HSE06 hybrid DFT run on BaSn2Te3 (C2/c), (001) surface, 8.7 Å film finished: ionization potential = 4.78 eV
DFT (PBEsol) run on Rb2MgCl2Br2 (I4/mmm), (100) surface, 10.0 Å film finished: ionization potential = 5.81 eV
DFT-LDA run on SbAsO3, two-dimensional (2D) nanosheet finished: ionization potential = 6.12 eV
BLYP run on Sr4CaS5 (I4/mmm), (100) surface, 4.2 Å film finished: ionization potential = 4.47 eV
LAK run on HfMo2O8 (#164), two-dimensional (2D) nanosheet, 2-layer finished: ionization potential = 9.22 eV
r2SCAN meta-GGA run on CsC2N5 (#15), (001)-oriented surface, 6.0 Å thick film finished: ionization potential = 6.85 eV
rVV10 run on Ge3AsP2 (#12), two-dimensional (2D) nanosheet, 2-layer finished: ionization potential = 5.21 eV
r2SCAN meta-GGA run on BaBi2O6 (#162), (11-20)-oriented surface, 11.2 Å thick film finished: ionization potential = 7.26 eV
DFT (PBEsol) run on ZnGa4As4S (R3m), (11-20) surface, 7.9 Å film finished: ionization potential = 5.10 eV
r2SCAN meta-GGA run on ScAgSe2 (P212121), (100) surface, 4.0 Å film finished: ionization potential = 6.01 eV
r2SCAN meta-GGA run on Ga4NP2Sb (#156), (11-20)-oriented surface, 3.8 Å thick film finished: ionization potential = 5.68 eV
r2SCAN meta-GGA run on Pt2SSe3, sheet (remark: doubtful) finished: ionization potential = 6.19 eV